Calculations on double perovskite Ba2MnMoO6 (Fm-3m) with r2SCAN+U+rVV10 yield a calculated band-gap energy of 1.43 eV.
Calculations on LuAgSe2 (#19) with HSE06 yield a calculated band-gap energy of 2.08 eV.
Calculations on La2YScO6 (R3) with HSE06 yield a calculated band-gap energy of 6.02 eV.
Calculations on K2NaRhF6 (#225) with HSE06 yield a calculated band-gap energy of 4.55 eV.
Calculations on LiVI3 (#161) with HSE06 yield a calculated band-gap energy of 3.17 eV.
Calculations on NaBa2AsTe (P4/nmm) with r2SCAN+rVV10 yield a calculated band-gap energy of 0.70 eV.
Calculations on Cs2TlCl5 (#123) with r2SCAN yield a calculated band-gap energy of 2.16 eV.
Calculations on TlGaTe2 (#140) with G0W0 with spin-orbit coupling yield a calculated band-gap energy of 1.06 eV. Experiment gives it a band gap of 1.2 eV (indirect).
Calculations on GaTeCl7 (#143) with HSE06 yield a calculated band-gap energy of 3.94 eV.
Calculations on ZnAl2S4 (#227) with DD-r2SCANH with spin-orbit coupling yield a calculated band-gap energy of 3.94 eV. As measured, ZnAl2S4 (Fd-3m) has a band gap of 3.42 eV (spinel).
With r2SCANh, we obtain for CuGaSi2N4 (#82) a calculated band-gap energy of 2.74 eV.
Calculations on Hf5GeC4 (P63/mmc) with PBE yield a calculated band-gap energy of 0.00 eV.
With DD-r2SCANH with spin-orbit coupling, we obtain for Rb2HgZnF6 (Fm-3m) a calculated band-gap energy of 6.36 eV.
With HSE06, we obtain for NaLaMgSb2 (#11) a calculated band-gap energy of 1.17 eV.
Calculations on Li2PbF6 (#136) with HSEsol yield a calculated band-gap energy of 5.72 eV.
Calculations on Na6Pt3H10 (#69) with HSE06 yield a calculated band-gap energy of 2.57 eV.
Calculations on Na7LiGe4O12 (#10) with r2SCAN yield a calculated band-gap energy of 4.18 eV.
Calculations on NiZrF6 (Fm-3m) with r2SCAN+U yield a calculated band-gap energy of 5.54 eV.
Calculations on LiMgC2N (#186) with r2SCAN+rVV10 yield a calculated band-gap energy of 2.22 eV.
Calculations on Sc2Cm4O9 (#12) with HSE06 yield a calculated band-gap energy of 4.37 eV.
With r2SCAN+rVV10, we obtain for Ba2Ni3C6 (P-3m1) a calculated band-gap energy of 0.00 eV.
With HSE06, we obtain for NaCdAs (#194) a calculated band-gap energy of 0.46 eV.
Calculations on LaZnGe (P63/mmc) with r2SCAN yield a calculated band-gap energy of 0.00 eV.
Calculations on rocksalt AgI with HSE06 yield a calculated band-gap energy of 1.82 eV. When AgI (phase not stated) is measured, the band gap is 2.8 eV (direct).
Calculations on Dy5Tl3 (#193) with PBE (remark: 4f levels left out) yield a calculated band-gap energy of 0.00 eV.
With r2SCAN, we obtain for ScPt4AgGe (#123) (non-spin-polarized) a calculated band-gap energy of 0.00 eV.
Calculations on NiTi3N4 (#11) with r2SCAN yield a calculated band-gap energy of 0.00 eV.
With r2SCAN, we obtain for YTa3N4 (#194) a calculated band-gap energy of 0.00 eV.
Calculations on HfZrI6 (Pmn21) with HSE06 yield a calculated band-gap energy of 0.70 eV.
Calculations on Ba2PbSe4 (#11) with HSE06 yield a calculated band-gap energy of 1.27 eV.
Calculations on K3ScV2O8 (#164) with HSE06 yield a calculated band-gap energy of 4.71 eV.
Calculations on LiMn2CuAs2 (#129) with r2SCAN yield a calculated band-gap energy of 0.43 eV.